Simulation summary

## Al2WO5 [P21/c]
HSE06 results
mean atomic volume: 9.4 Å3/atom

## Ni2Cr2Se5 [C2/c, monoclinic]
r2SCAN+rVV10 results
mean atomic volume: 18.0 Å3/atom